{"compound": "GdNaO₈W₂", "space_group": "I4̄", "method": "DFT-r2SCAN", "net magnetization [μB per atom]": 0.58}
{"compound": "PtRhV₂", "space_group": "Cmmm", "method": "DFT-r2SCAN", "DOS at the Fermi level (SOC included) [per eV per atom]": 0.83, "E_coh (SOC) [eV/atom]": 5.44}
{"compound": "N₂Rb₂Se", "space_group": "C2/c", "method": "r²SCAN+rVV10 shifted to the HSE06 gap", "calculated excess of the optical onset over the energy gap [eV]": 0.18, "photon energy hν at the 10 per micron onset of direct absorption [eV]": 2.75, "direct absorption coefficient at 589 nm [per μm]": 0.00, "ideal solar cell efficiency for a 0.5 μm thick absorber with direct absorption only [%]": 8.2}
{"compound": "Al₁₃Os₄", "space_group": "C2/m", "method": "DFT-r2SCAN", "position of the reflectivity dip [nm]": 690, "minimum reflectance of the dip [%]": 35}
{"compound": "LiAgMnCl4", "space_group": "Imma", "method": "r²SCAN+U", "effective mass of electrons along the crystallographic a axis [m_e]": 0.42, "electron effective mass along the c axis [m_e]": 0.43, "electron effective mass along b [m_e]": 0.45}
{"compound": "AlPSSi", "space_group": "P3m1", "method": "DFT-HSE06", "calculated band gap Eg [eV]": 1.70}
{"compound": "SiTi₃", "space_group": "Pm3̄m", "method": "DFT-r2SCAN", "spectral reflectance R(λ) at 450 nm [%]": 52, "spectral reflectance R(λ) at 550 nm [%]": 55, "spectral reflectance R(λ) at 633 nm [%]": 50, "spectral reflectance R(λ) at 650 nm [%]": 49}
{"compound": "Au₂PdZn", "space_group": "P4/mmm", "method": "DFT-r2SCAN", "Pd 4d contribution to N(EF) in states per eV per Pd atom": 0.090, "Au 5d contribution to N(EF) in states per eV per Au atom": 0.051, "Zn 3d contribution to N(EF) in states per eV per Zn atom": 0.003}
{"compound": "AgInHfTe3", "space_group": "P21/m", "method": "r²SCAN+rVV10", "Ag 4d orbital occupancy per atom": 9.8, "DOS-weighted average of E − E_VBM over occupied Ag 4d states [eV]": -5.14, "In 5s orbital occupancy per atom": 1.9, "DOS-weighted average of E − E_VBM over occupied In 5s states [eV]": -3.94, "In 5p orbital occupancy per atom": 1.1, "Hf 5d orbital occupancy per atom": 2.8}
{"compound": "NaAmNb4O12", "space_group": "I4/mmm", "method": "DFT-r2SCAN", "mean atomic volume [Å³ per atom]": 13.5}
{"compound": "CoNa₃O₃", "space_group": "P1̄", "method": "DFT-HSE06", "magnitude of the largest Co magnetic moment within atomic spheres [Bohr magnetons]": 2.82, "magnitude of the largest O magnetic moment within atomic spheres [Bohr magnetons]": 0.28}
{"compound": "AlIr₂Y₂", "space_group": "Immm", "method": "DFT-r2SCAN", "spectral reflectance R(λ) at 450 nm [%]": 42, "spectral reflectance R(λ) at 550 nm [%]": 43, "spectral reflectance R(λ) at 633 nm [%]": 50, "spectral reflectance R(λ) at 650 nm [%]": 51}
{"compound": "FeRh₃", "space_group": "P6₃/mmc", "method": "DFT-r2SCAN", "main component Vzz of the EFG tensor at Fe [×10²¹ V/m²]": 0.31, "Fe-site field-gradient asymmetry parameter": 0.99, "main component Vzz of the EFG tensor at Rh [×10²¹ V/m²]": -1.01, "Rh-site field-gradient asymmetry parameter": 0.69}
{"compound": "KNaPrTaO5", "space_group": "P4/nmm", "method": "DFT-r2SCAN", "mean atoms-in-molecules (AIM) basin volume for K [Å³]": 20.2, "mean atoms-in-molecules (AIM) basin volume for Na [Å³]": 8.2, "mean atoms-in-molecules (AIM) basin volume for Pr [Å³]": 16.8, "mean atoms-in-molecules (AIM) basin volume for Ta [Å³]": 10.5, "mean atoms-in-molecules (AIM) basin volume for O [Å³]": 16.4}
{"compound": "As₃Ca₂Pd₆", "space_group": "P6̄2m", "method": "DFT-r2SCAN", "ε2^inter(0.5 eV)": 38, "ε2^inter(0.75 eV)": 40, "ε2^inter(1 eV)": 25, "ε2^inter(1.25 eV)": 32, "ε2^inter(1.5 eV)": 26, "ε2^inter(2 eV)": 17}
{"compound": "C₁₆H₂₀S₂", "space_group": "C222₁", "method": "r²SCAN+rVV10", "formation energy [eV/atom]": -0.05}
{"compound": "double perovskite Ba₂CaO₆Te", "method": "DFT-r2SCAN", "average partial charge on barium by Bader partitioning [e]": 1.60, "average partial charge on calcium by Bader partitioning [e]": 1.58, "average partial charge on tellurium by Bader partitioning [e]": 3.42, "average partial charge on oxygen by Bader partitioning [e]": -1.37}
{"compound": "Ag₇PSe₆", "space_group": "P2₁3", "method": "DFT-r2SCAN", "effective mass of electrons [m_e]": 0.19}
{"compound": "NSc₂SnTi", "space_group": "P4/mmm", "method": "DFT-r2SCAN", "mean atomic volume [Å³ per atom]": 16.8}
{"compound": "CrO₂Pt", "space_group": "R3̄m", "method": "r²SCAN+U", "formation energy [eV/atom]": -1.65}
{"compound": "Ag₂F₇InNi", "space_group": "Imma", "method": "DFT-HSE06", "magnitude of the largest Ni magnetic moment within atomic spheres [Bohr magnetons]": 1.75}
{"compound": "CuLa₂Mg₄Rh", "space_group": "Amm2", "method": "DFT-r2SCAN", "mean atoms-in-molecules (AIM) basin volume for La [Å³]": 27.1, "mean atoms-in-molecules (AIM) basin volume for Mg [Å³]": 12.8, "mean atoms-in-molecules (AIM) basin volume for Rh [Å³]": 43.4, "mean atoms-in-molecules (AIM) basin volume for Cu [Å³]": 36.9}
{"compound": "Au₆BaSb₂", "space_group": "P4/mmm", "method": "DFT-r2SCAN", "lightness (L*)": 78, "CIELAB a* (+ red, − green)": 1, "color parameter b*": -3, "chroma (C*ab)": 3}
{"compound": "AgPd₅Y₃", "space_group": "P6₃/mcm", "method": "DFT-r2SCAN", "real part of the dielectric constant at a wavelength of 633 nm": -0.77, "Im(ε) at 633 nm": 8.8}
{"compound": "Y6GeSb3Se2", "space_group": "C2/m", "method": "r²SCAN+rVV10", "resistivity × MFP, worst axis [×10⁻¹⁶ Ω m²]": 40.0}
{"compound": "AlSc₂Zr", "space_group": "I4̄m2", "method": "DFT-r2SCAN", "abs. cross section per particle volume (small sphere in water, 400–700 nm) [μm²/μm³]": 16, "abs. cross section per particle volume (small sphere in water, 700–1350 nm) [μm²/μm³]": 4.2}
{"compound": "Cu₃K₄O₆", "space_group": "C2/m", "method": "DFT-HSE06", "calculated direct gap Eg^dir [eV]": 0.86}
{"compound": "Eu₂HN", "space_group": "R3̄m", "system": "recoil-free γ-ray resonance absorption by europium-151", "method": "DFT-r2SCAN", "Eu isomer shift δ (vs. EuF₃) [mm/s]": -6.2, "europium nuclear quadrupole coupling e²Qq [mm/s]": 4.12, "main component Vzz of the EFG tensor at Eu [×10²¹ V/m²]": 3.28, "Eu-site field-gradient asymmetry parameter": 0.00}
{"compound": "Cu2CdGeSe4", "space_group": "Pc", "method": "DFT-r2SCAN", "formation energy [eV/atom]": -0.41}
{"compound": "MnZn₃", "space_group": "P6₃/mmc", "method": "DFT-r2SCAN", "d ln M/d ln V": 0.59, "bulk modulus (K) [GPa]": 92.5}
{"compound": "CsO₄Tc", "space_group": "Pnma", "method": "DFT-r2SCAN", "effective mass of electrons [m_e]": 6.00}
{"compound": "Au₅Pd₆Y", "space_group": "Cmmm", "method": "DFT-r2SCAN", "resistivity × MFP, worst axis [×10⁻¹⁶ Ω m²]": 19.9}